Simulation summary

crystal, system, method, remark, "⟨E⟩ over all O sites minus E of the most stable configuration found, charge state +1 [eV]", "SD of the energy over all O sites, q = +1 [eV]"
"H_i defect in amorphous In-Ga-Mg oxide, cation ratio In:Ga:Mg = 1:1:1", "simulation cell of 154 atoms, sample ID 5", r2SCAN, a learned potential made the glass; not checked against measurements, 1.35, 0.47